First-principles data

Sn3GeSi2N8 [Pm] / PBE+D3(BJ) (remark: doubtful: it includes the strain energy of another functional's geometry) / formation enthalpy -0.2 eV/atom
GaIn2AlO6 [R3] / PBE (remark: doubtful: it includes the strain energy of another functional's geometry) / formation enthalpy -1.9 eV/atom
ZnCdPF [P-6m2] / PET-MAD-S 1.6 (machine-learned potential) / formation enthalpy -1.1 eV/atom
SnTiSe4 [C2/m], nanosheet, 1-layer / PBE+D3(BJ) / formation enthalpy -0.6 eV/atom
In4Au [Ccce] / PBE / formation enthalpy -0.1 eV/atom
BaSrSi12 [Amm2] / PW91 / formation enthalpy -0.1 eV/atom
InLa3 [Fm-3m] / PET-MAD-S 1.6 (machine-learned potential) / formation enthalpy -0.3 eV/atom
IrRu [P-6m2] / revPBE (remark: doubtful: it includes the strain energy of another functional's geometry) / formation enthalpy 0.0 eV/atom
Bi4Sb2STe8 [C2/m], nanosheet, 1-layer / PBE (remark: doubtful: it includes the strain energy of another functional's geometry) / formation enthalpy -0.2 eV/atom
aluminium antimonide / PET-MAD-S 1.6+D3(BJ) (machine-learned potential) / formation enthalpy -0.2 eV/atom; vs expt.: formation enthalpy -50.4 kJ/mol (298 K)
K4AgAuP2 [C2/m] / PET-MAD-S 1.6+D3(BJ) (machine-learned potential) / formation enthalpy -0.5 eV/atom
Mg2SSe [R3m] / PBE (remark: doubtful: it includes the strain energy of another functional's geometry) / formation enthalpy -1.2 eV/atom
V2ScYSi4S4 [I4mm] / PBE (remark: doubtful: it includes the strain energy of another functional's geometry) / formation enthalpy -0.8 eV/atom
PtSnSe4 [P2/m] / PBE+D3(BJ) / formation enthalpy -0.4 eV/atom
Ni2GeSi [Pmc21] / LDA (remark: doubtful: it includes the strain energy of another functional's geometry) / formation enthalpy -0.4 eV/atom
L12-ordered PtFe3 / PBEsol / formation enthalpy 0.0 eV/atom